First-principles data

| formula | space group | case | theory | remark | result |
|---|---|---|---|---|---|
| Nb₁₈Ti₅FeO₃₆ | #143 | - | r2SCAN+U | - | modulus of elasticity in shear 74 GPa; E 194 GPa |
| Be₄MoHf | #216 | - | DFT (r2SCAN) | - | modulus of elasticity in shear 106 GPa; E 260 GPa |
| Co₂TaB₄ | #71 | (015) slab, spin-unpolarized | DFT (r2SCAN) | - | surface energy per unit area 2.98 J/m² |
| W₂TaB₄ | #71 | - | DFT (r2SCAN) | - | density ρ 14.32 g cm⁻³; cohesive energy 7.46 eV per atom; DOS at the Fermi level 0.29 per eV per atom |
| Ga₂Mg₄Y | #65 | (131) slab | DFT (r2SCAN) | on (131), next to Y | r²SCAN barrier height Eb for dissociative chemisorption of gaseous H₂ 0.116 eV; ΔE‡_diss(H₂*, r²SCAN) 0.31 eV; ETS(H₂ dissociation, r²SCAN) 0.12 eV |
| V₂U₂O₁₁ | #14 | (110) slab | DFT (r2SCAN) | may be polar | surface energy per unit area 0.44 J/m² |
| Sc₇As₂Te₂ | #44 | - | DFT (r2SCAN) | - | bulk modulus B 79 GPa |
| TiPb₄O₆ | #9 | - | hybrid DFT (HSE06) | - | average volume per atom 19.8 Å^3/atom |
| Sc₃SbTe₂ | #166 | - | DFT (PBEsol) | - | density ρ 5.76 g cm⁻³; formation energy ΔEcp relative to the most competing phases -1 meV atom⁻¹; DOS at the Fermi level 0.57 per eV per atom |
| HfNb5C4 | C2/m | compare: mixture | RPBE | - | electronic band gap from the Hammer–Hansen–Nørskov (RPBE) functional 0.00 eV |
| WTi₁₅Bi₁₆O₅₆ | #2 | - | DFT (r2SCAN) | - | ΔHf -2.35 eV per atom |
| AlCr₂C MAX phase | #194 | - | DFT (PBEsol) | - | ΔHf -0.23 eV per atom |